crystal, symmetry, case, functional, remark, result
MgFeBi2O6, R3, -, r2SCAN+rVV10, -, DOS within ~0.4 eV of EF 0.228 states/eV per atom; spin polarization near EF 98.64 %; largest single-site spin moment (m_max) 3.348 μ_B
Cs5KH4F2, C2/m, -, HSE, -, formation energy -1.0 eV/atom
MgSiPAs, -, "(010) slab, t_film ≈ 8 Å, surface ∥ parent {110}_tet, Sb replacing the outermost As", HSE, -, calculated VBM–CBM gap 1.4 eV
MgPt6Al, P4/mmm, "neutral Al vacancy, 32-atom cell", HSE, -, DOS within ~0.4 eV of EF 0.587 states/eV per atom
Cd5ZnSe4Te2, Cm, "neutral V(Te) defect (next to 2 Cd and 2 Zn), 36-atom supercell", HSE, -, calculated largest Eg near the Fermi energy 1.441 eV; calculated energy gap between occupied and unoccupied states 1.441 eV
Ag5Al, -, "(10-10) slab, ~9 Å thick ({11-20} of the parent hexagonal lattice), outermost Ag replaced by Li", vdW-DF3-opt1, doubtful, DOS within ~0.2 eV of EF 0.333 states/eV per atom
Zr2Pt2GaSb, I-42d, "(110) surface, 8.8 Å film", HSEsol, doubtful: it includes the strain energy of another functional's geometry, surface energy γ 2.0 J m⁻²
Ti6MnP2, P31m, "W(Ti) defect (12-fold site), 1 out of 18", PET-OMAD-S (machine-learned potential), -, substitution energy 0.5 eV